Calculated properties

Formula  Symmetry  Method  Result
UCe4N5  I4/mmm, #139  r2SCAN meta-GGA  states at Fermi level with spin-orbit coupling 0.97 per eV per atom
ZnScY2  Imm2, #44  r2SCAN meta-GGA  shear modulus 35.7 GPa; Young's modulus 87.4 GPa; Poisson ratio 0.23; density 4.65 g/cm³; hydrostatic bulk modulus 53.0 GPa; universal anisotropy index 0.11
Ru2Y3Ge3  Cmcm, #63  r2SCAN meta-GGA  formation energy -0.85 eV/atom
ScCuTlSe3  P21/m, #11  r²SCAN+rVV10  wavelength (dip in reflectance) 420 nm; reflectance (dip in reflectance) 29 %
Zn3Pd2Ni2  R-3m, #166  r2SCAN meta-GGA  electrons per atom (filled shells, Ni 3d) 9.0; band centre from the Fermi level (filled shells, Ni 3d) -1.32 eV; electrons per atom (filled shells, Pd 4d) 9.6; band centre from the Fermi level (filled shells, Pd 4d) -3.29 eV; electrons per atom (filled shells, Zn 3d) 10; band centre from the Fermi level (filled shells, Zn 3d) -7.35 eV
Bi3In3Ba  R-3, #148  r²SCAN+rVV10  nearest neighbours (In–Bi) 2.98 Å; nearest neighbours (Ba–Bi) 3.58 Å
Al6GaAu2  Immm, #71  r2SCAN meta-GGA  reflectance (450 nm) 59 %; reflectance (550 nm) 47 %; reflectance (633 nm) 39 %; reflectance (650 nm) 38 %
Pd5AgAu6  Cmmm  r2SCAN meta-GGA  states at the Fermi level 0.35 per eV per atom